HISS predicts that the point defect v_Al in AlN (overall spin moment 3 μB when the defect charge is 0, 2 μB when it is -1) (remark: such values missed their lab check) has a vertical photoluminescence energy for electron capture at charge 0 of 3.35 eV, a vertical electron photoionization energy of the defect in charge state -1 of 4.99 eV, a vertical transition energy for radiative hole capture, initial charge state -1 of 1.63 eV and a vertical hole photoionization energy of the defect in charge state 0 of 3.27 eV.
PBE0-D3(BJ)//ωB97X-D3(BJ) gives the gas-phase dissociative electron attachment e⁻ + Sc(vinyl)Cl2 → ScCl2⁻ + C2H3 (remark: not checked against measurements) a thermochemical threshold Eth(0 K) of 2.02 eV.